First-principles data

LDA predicts that MnNi3Te2Se2 [Cmm2] (remark: doubtful: it includes the strain energy of another functional's geometry) has an energy relative to the composition-weighted average of MnNi3Se4 and MnNi3Te4 in their P-43m forms of 4.666 meV atom⁻¹.